| compound | case | theory | remark | ¹¹⁵In quadrupolar coupling constant C_Q [MHz] |
|---|---|---|---|---|
| a-InGaZnO4 cooled at a rate of 270 × 10¹² K/s | In atom (bonded to 6 O; 2.92 Å from the defect) at an O vacancy holding two H (charge 0; as two H on metals; the missing O was bonded to 2 In and 1 Ga; nearest metals Ga at 1.8 Å, In at 2.3 Å, Zn at 2.8 Å, In at 2.9 Å and Zn at 3.5 Å) | LAK on r2SCAN geometries | such values missed their lab check, which had only other elements; a learned potential made the glass; includes a lasting rearrangement of the glass | -149 |